Calculated properties

PBEsol predicts that VGaC2 in Cm has a formation energy of 0.41 eV per atom. PBE predicts that TiVC2 in P-6m2 has a formation energy of -0.55 eV per atom. PBE gives a sheet of PtWS4 a formation energy of -0.36 eV per atom. LDA predicts that InZr3N4 in Pm-3m has a formation energy of -1.52 eV per atom.